With transition-state theory on ωB97M-V//r2SCAN+rVV10, we obtain for tetrakis(ethylmethylamido)hafnium adsorbed on β-phase Si3N4(0001) covered by 6.0 OH and 6.0 NH per nm² (1.50 nm² cell, gas at 10 Pa) (remark: not checked against measurements; the slab has a lower form) a log₁₀ of the equilibrium fractional surface coverage of the undissociated molecule at 250 °C, reactions excluded of -6.3.

Calculations on pentanenitrile adsorbed on methylated amorphous SiO2 with 2.8 Si-CH3/nm² and 1.4 OH/nm² (model of SiOCH) (1.45 nm² cell, gas at 10 Pa) with transition-state theory on r2SCAN+rVV10 (remark: not checked against measurements; one patch of a glass that a learned potential made; the slab may have a lower form) yield a log₁₀ of the equilibrium fractional surface coverage of the undissociated molecule at 250 °C, reactions excluded of -5.6.

With transition-state theory on r2SCAN+rVV10, we obtain for butanethiol adsorbed on (2×2) oxygen-covered Ru(0001) surface (¼ ML in threefold hcp sites) (1.01 nm² cell, gas at 10 Pa) (remark: not checked against measurements) a log₁₀ of the equilibrium fractional surface coverage of the undissociated molecule at 250 °C, reactions excluded of 0.0.

Calculations on trimethylindium adsorbed on a full inhibitor layer of butanethiol (bound by BuSH → C4H9S* + ½ H2; 5.9 per nm²), less one molecule per cell, on Mo (110), bare (1.54 nm² cell, gas at 10 Pa) with transition-state theory on rev-vdW-DF2//r2SCAN+rVV10 (remark: not checked against measurements; with estimated vibrations) yield a log₁₀ of the equilibrium fractional surface coverage of the undissociated molecule at 250 °C, reactions excluded of -9.4.

With transition-state theory on optB88-vdW//r2SCAN+rVV10, we obtain for (dimethylamino)dimethyl(octyl)silane adsorbed on a-Al2O3 with a surface OH coverage of 7.2 per nm² (2.22 nm² cell, gas at 10 Pa) (remark: not checked against measurements; crowded by its periodic images; one patch of a glass that a learned potential made; the slab has a lower form) a log₁₀ of the equilibrium fractional surface coverage of the undissociated molecule at 250 °C, reactions excluded of -0.8.

Calculations on bis(ethylcyclopentadienyl)ruthenium adsorbed on a full inhibitor layer of butanal (bound by butanal → C4H7O* + ½ H2; 4.0 per nm²), less one molecule per cell, on W (110), bare (1.48 nm² cell, gas at 10 Pa) with transition-state theory on optB88-vdW//r2SCAN+rVV10 (remark: not checked against measurements; with estimated vibrations) yield a log₁₀ of the equilibrium fractional surface coverage of the undissociated molecule at 250 °C, reactions excluded of -4.6.

Calculations on (cyclopentadienyl)tris(dimethylamido)hafnium adsorbed on a full inhibitor layer of butylphosphonic acid (bound by BuPO3H2 + OH* → PC4H10O3* + H2O; 3.3 per nm²), less one molecule per cell, on a-HfO2 with a surface OH coverage of 6.7 per nm² (1.19 nm² cell, gas at 10 Pa) with transition-state theory on r2SCAN+rVV10 (remark: not checked against measurements; one patch of a glass that a learned potential made; with estimated vibrations) yield a log₁₀ of the equilibrium fractional surface coverage of the undissociated molecule at 250 °C, reactions excluded of -4.4.

With transition-state theory on rev-vdW-DF2//r2SCAN+rVV10, we obtain for bis(ethylcyclopentadienyl)ruthenium adsorbed on a full inhibitor layer of methanethiol (bound by MeSH → CH3S* + ½ H2; 6.1 per nm²), less one molecule per cell, on bare Cu(111) (1.48 nm² cell, gas at 10 Pa) (remark: not checked against measurements; the inhibitors move aside, over an unknown barrier; with estimated vibrations) a log₁₀ of the equilibrium fractional surface coverage of the undissociated molecule at 250 °C, reactions excluded of -8.2.

With transition-state theory on r2SCAN+rVV10, we obtain for bis(ethylcyclopentadienyl)ruthenium adsorbed on a full inhibitor layer of thiophene (bound by thiophene → C4H3S* + ½ H2; 3.9 per nm²), less one molecule per cell, on TiN (100), bare (1.78 nm² cell, gas at 10 Pa) (remark: not checked against measurements; with estimated vibrations) a log₁₀ of the equilibrium fractional surface coverage of the undissociated molecule at 250 °C, reactions excluded of -3.6.

Calculations on MoO2Cl2 adsorbed on a full inhibitor layer of butanethiol (bound by BuSH + OH* → C4H9S* + H2O; 3.1 per nm²) on amorphous Ta2O5 with 4.7 OH per nm² (1.27 nm² cell, gas at 10 Pa) with transition-state theory on rev-vdW-DF2//r2SCAN+rVV10 (remark: not checked against measurements; one patch of a glass that a learned potential made; the slab has a lower form; with estimated vibrations) yield a log₁₀ of the equilibrium fractional surface coverage of the undissociated molecule at 400 °C, reactions excluded of -9.2.